Computed values

The reaction O-H* + SiH4 → O-SiH3* + H2 on amorphous Al2O3 with 7.2 OH per nm² (1.11 nm² cell) was studied in r2SCAN+rVV10 (remark: this method missed its lab check on barriers; a higher saddle may lie on the way; an unconfirmed saddle; one patch of a glass that a learned potential made; other bonds change too; the slab has a lower form), where its TS energy relative to separated reactants equals 0.34 eV.

The reaction O-H* + GeCl4 → O-GeCl3* + HCl on OH-terminated amorphous SiO₂ (4.1 OH nm⁻²) (1.45 nm² cell) was studied in ωB97M-V//r2SCAN+rVV10 with a CCSD(T) cluster correction (remark: r2SCAN+rVV10 missed its lab check on barriers; a higher saddle may lie on the way; one patch of a glass that a learned potential made; the slab has a lower form), where its TS energy relative to separated reactants equals 0.61 eV.

Within rev-vdW-DF2//r2SCAN+rVV10, the reaction Ru(dmbd)(CO)3 → Ru(dmbd)(CO)2* + CO* (Ru(dmbd)(CO)3 = tricarbonyl(2,3-dimethylbutadiene)ruthenium) at a full inhibitor layer of acetic acid (bound by AcOH → C2H3O2* + ½ H2; 7.6 per nm²), less one molecule per cell, on bare Ru(0001) surface (1.57 nm² cell) (remark: not checked against measurements; a higher saddle may lie on the way; from a constrained structure, not a true saddle; the inhibitors move aside, over an unknown barrier) is found to have a TS energy relative to separated reactants of 2.02 eV and an activation energy from the adsorbed state of 2.39 eV.

The reaction [C2H3O2]* + Ru(tmm)(CO)3 → [C2H3O2]Ru(tmm)(CO)2* + CO (Ru(tmm)(CO)3 = tricarbonyl(trimethylenemethane)ruthenium) at a full inhibitor layer of acetic acid (bound by AcOH → C2H3O2* + ½ H2; 7.4 per nm²), less one molecule per cell, on bare W(110) (1.48 nm² cell) was studied in rev-vdW-DF2//r2SCAN+rVV10 (remark: not checked against measurements; a lower path may exist; an unconfirmed saddle), where its TS energy relative to separated reactants equals 2.20 eV and its activation energy from the adsorbed state equals 2.45 eV.

Within HSE06-D3(BJ)//r2SCAN+rVV10, the reaction RuO4 → RuO4* (in which the surface's Si-N bond parts) at a full inhibitor layer of butanoic acid (bound by nPrCOOH + NH2* → C4H7O2* + NH3; 4.3 per nm²) on amorphous Si₃N₄ with 4.3×10¹⁴ cm⁻² NH₂ and 4.3×10¹⁴ cm⁻² NH (1.16 nm² cell) (remark: not checked against measurements; from a constrained structure, not a true saddle; its edge-sharing tetrahedra may be unusually reactive; its electronic state is in doubt; one patch of a glass that a learned potential made; the slab has a lower form) is found to have a TS energy relative to separated reactants of 4.34 eV, an activation energy from the adsorbed state of 4.88 eV and an ETS(inhibited) − ETS(uninhibited), each at its best site of 3.78 eV.

Within optB88-vdW//r2SCAN+rVV10, the reaction O-[C3H9Si]* + HfCp2Me2 → O-Hf(C5H5)2Me* + [C3H9Si]Me (HfCp2Me2 = bis(cyclopentadienyl)dimethylhafnium) at a full inhibitor layer of (dimethylamino)trimethylsilane (bound by SiMe3(NMe2) + H* → SiC3H9* + C2H7N; 2.5 per nm²) on OH-terminated amorphous HfO₂ (6.7 OH nm⁻²) (1.19 nm² cell) (remark: not checked against measurements; from a constrained structure, not a true saddle; one patch of a glass that a learned potential made) is found to have a TS energy relative to separated reactants of 2.74 eV and an activation energy from the adsorbed state of 3.75 eV.

Within optB88-vdW//r2SCAN+rVV10, the reaction Mo(NtBu)2(NMe2)2 → Mo(NtBu)2(NMe2)* + NMe2* (Mo(NtBu)2(NMe2)2 = bis(tert-butylimido)bis(dimethylamido)molybdenum) at a full inhibitor layer of ethanol (bound by EtOH → C2H5O* + ½ H2; 6.7 per nm²) on TiN(100) (clean surface) (1.78 nm² cell) (remark: not checked against measurements; from a constrained structure, not a true saddle) is found to have a TS energy relative to separated reactants of 3.31 eV, an activation energy from the adsorbed state of 4.17 eV and an ETS(inhibited) − ETS(uninhibited), each at its best site of 5.93 eV.